Simulation summary

Calculations on Ca2P2Se6 [P2_1/c] (calculated at 600 K) with DFT (r2SCAN) yield a cubic forces at classical thermal displacements percent of harmonic of 25, a four phonon percent of heat carrying phonons scattering of 23 and a tunnelling percent of conductivity of 39. With r2SCAN+SOC, we obtain for PtCaSi [P2_13] (remark: The undoped crystal's own electrons and holes change the coefficient by 10 μV/K or more up to 10²¹ per cm³ at 300 K, up to 10²¹ at 600 K and up to 10²¹ at 900 K, and the second set's often at heavier doping and lower temperature too. Those values hang on the overlap, and on giving electrons and holes the same relaxation time. HSE06 gives these bands no gap) a undoped conductivity over relaxation time (300 K) of 150 ×10¹⁸ per Ω m s, a undoped conductivity over relaxation time (600 K) of 150 ×10¹⁸ per Ω m s and a undoped conductivity over relaxation time (900 K) of 150 ×10¹⁸ per Ω m s.